Lu3Ga5O12 (Ia-3d), neutral Lu vacancy, Lu-rich
functional: r2SCAN meta-GGA
unrelaxed E_form: 15.95 eV
Δμ_tot: 3 Bohr magnetons

S-Al2CuMg, neutral Cu vacancy defect (VCu), Cu-rich
functional: r2SCAN meta-GGA
unrelaxed E_form: 1.34 eV
Δμ_tot: 0.0 Bohr magnetons

As2Te2S (R-3m, rhombohedral), neutral As vacancy defect (VAs), As-rich
functional: r2SCAN+rVV10
unrelaxed E_form: 2.07 eV

Ni5Ge3 (C2/c, monoclinic), neutral Ge vacancy defect (VGe), Wyckoff site 8f, x = 0.15, y = 0.07, z = 0.55, Ge-rich chemical potential
functional: r2SCAN meta-GGA
unrelaxed E_form: 2.26 eV
Δμ_tot: 0.0 Bohr magnetons

Ti3Te4 (C2/m, monoclinic), neutral Ti vacancy defect (VTi), lattice site 2a (0 0 0), μ_Ti at the Ti-rich limit
functional: r2SCAN+rVV10
unrelaxed E_form: 1.21 eV
Δμ_tot: 2.9 Bohr magnetons

Sn2P2S6 (Pc, monoclinic), neutral P vacancy defect (VP), lattice site 2a (0.33 0.14 0.77), μ_P at the P-rich limit
functional: r2SCAN meta-GGA
unrelaxed E_form: 6.62 eV
Δμ_tot: 1 Bohr magnetons

Pt3Ta2S8 (Pbam, orthorhombic), neutral S vacancy defect (VS), 4h position, fractional coordinates 0.07, 0.37, 0.5, under sulfur-rich conditions
functional: r2SCAN meta-GGA
unrelaxed E_form: 2.59 eV
Δμ_tot: 0.0 Bohr magnetons

tetragonal InAgSe2, neutral Se vacancy defect (VSe), Se-rich
functional: r2SCAN+rVV10
unrelaxed E_form: 3.26 eV
Δμ_tot: 0.0 Bohr magnetons

CoMn7 (Im-3m, cubic), neutral Mn vacancy defect (VMn), Mn-rich growth, Wyckoff site 6b at x = 0, y = 0.5, z = 0.5
functional: r2SCAN meta-GGA
unrelaxed E_form: 1.59 eV
Δμ_tot: 3.3 Bohr magnetons

Zn4B6O12Se (I-43m, cubic), neutral B vacancy defect (VB), B-rich
functional: r2SCAN meta-GGA
unrelaxed E_form: 12.16 eV
Δμ_tot: 1 Bohr magnetons

CaRh2B2 (Fddd), neutral Ca vacancy, Ca-rich
functional: r2SCAN meta-GGA
unrelaxed E_form: 3.60 eV
Δμ_tot: 0.0 Bohr magnetons

SrAl2P2O8F2 (P212121, orthorhombic), neutral O vacancy defect (VO), lattice site 4a (0.21 0.53 0.95), μ_O at the O-rich limit
functional: r2SCAN meta-GGA
unrelaxed E_form: 5.71 eV
Δμ_tot: 0.0 Bohr magnetons

GaBa4SbO8 (Cmmm, orthorhombic), neutral Ba vacancy defect (VBa), Wyckoff 4j, x = 0, y = 0.14, z = 0.5, barium-rich growth
functional: r2SCAN meta-GGA
unrelaxed E_form: 9.67 eV
Δμ_tot: 2 Bohr magnetons

ZnPd2 (Pnma, orthorhombic), neutral Zn vacancy defect (VZn), Zn-rich
functional: r2SCAN meta-GGA
unrelaxed E_form: 2.48 eV
Δμ_tot: 0.0 Bohr magnetons

Au2Ca5 (C2/c, monoclinic), neutral Au vacancy defect (VAu), Au-rich
functional: r2SCAN meta-GGA
unrelaxed E_form: 2.27 eV

CdZn3Te4 (P-43m), neutral Te vacancy, Te-rich
functional: r2SCAN+rVV10
unrelaxed E_form: 4.26 eV
Δμ_tot: 0.0 Bohr magnetons

Ba3BiP (Pnma), neutral Bi vacancy, Bi-rich
functional: r2SCAN+rVV10
unrelaxed E_form: 3.49 eV

MnHf (Fd-3m, cubic), neutral Mn vacancy defect (VMn), 16c site (0, 0, 0), under Mn-rich conditions
functional: r2SCAN meta-GGA
unrelaxed E_form: 2.38 eV
Δμ_tot: -2.6 Bohr magnetons

BaB2S3O13 (Pnma, orthorhombic), neutral O vacancy defect (VO), 4c site (0.05, 0.25, 0.96), under O-rich conditions
functional: r2SCAN meta-GGA
unrelaxed E_form: 2.57 eV
Δμ_tot: 0.0 Bohr magnetons

Cd8Te7Se (F-43m, cubic), neutral Cd vacancy defect (VCd), lattice site 16e, (x, y, z) = (0.13, 0.13, 0.13), at the Cd-rich chemical potential
functional: r2SCAN+rVV10
unrelaxed E_form: 3.24 eV
Δμ_tot: 0.0 Bohr magnetons

MgSr2BaSi2O8 (P-3m1, trigonal), neutral Sr vacancy defect (VSr), Sr-rich
functional: r2SCAN meta-GGA
unrelaxed E_form: 10.63 eV
Δμ_tot: 1.9 Bohr magnetons

TiW (Fd-3m), neutral W vacancy, W-rich
functional: r2SCAN meta-GGA
remark: ends as Ti on W's site beside a vacancy of Ti
unrelaxed E_form: 3.92 eV
Δμ_tot: -0.7 Bohr magnetons

C12H8CdN8S2 (P-1), neutral N vacancy, site 2i at 0.19 0.25 0.61, N-rich
functional: r2SCAN+rVV10
unrelaxed E_form: 8.38 eV
Δμ_tot: 1 Bohr magnetons

CdAlAsSe (R3m), neutral Al vacancy, Al-rich
functional: r2SCAN+rVV10
remark: ends as Se on Al's site beside a vacancy of Se
unrelaxed E_form: 4.94 eV
Δμ_tot: 1 Bohr magnetons

ZnPdSc (Cmcm, orthorhombic), neutral Zn vacancy defect (VZn), Zn-rich
functional: r2SCAN meta-GGA
unrelaxed E_form: 1.59 eV
Δμ_tot: 0.0 Bohr magnetons

full-Heusler Ni2HfSn (Fm-3m), neutral Ni vacancy, Ni-rich
functional: r2SCAN meta-GGA
unrelaxed E_form: 0.42 eV
Δμ_tot: 0.0 Bohr magnetons

SnAu (Cmcm, orthorhombic), neutral Sn vacancy defect (VSn), Sn-rich
functional: r2SCAN meta-GGA
unrelaxed E_form: 0.88 eV

Al2MgSiN4 (I-42m, tetragonal), neutral Si vacancy defect (VSi), Si-rich
functional: r2SCAN meta-GGA
unrelaxed E_form: 12.52 eV
Δμ_tot: 0.0 Bohr magnetons

BaNb7O9 (P4/mmm), neutral O vacancy, site 1c at 0.5 0.5 0, O-rich
functional: r2SCAN meta-GGA
unrelaxed E_form: 5.61 eV
Δμ_tot: 0.0 Bohr magnetons

Be2PN3 (Cmc21, orthorhombic), neutral N vacancy defect (VN), lattice site 4a (0 0.35 0.86), μ_N at the N-rich limit
functional: r2SCAN meta-GGA
unrelaxed E_form: 5.17 eV
Δμ_tot: 1 Bohr magnetons

stannite-type GaZn2CuS4, neutral S vacancy defect (VS), S-rich
functional: r2SCAN meta-GGA
unrelaxed E_form: 4.25 eV
Δμ_tot: 0.0 Bohr magnetons

Eu2HoTaO6 (P21/c), neutral O vacancy, site 4e at 0.17 0.03 0.26, O-rich
functional: r2SCAN meta-GGA
unrelaxed E_form: 6.93 eV
change of net moment without the 4f moments of Ho: 0.00 μB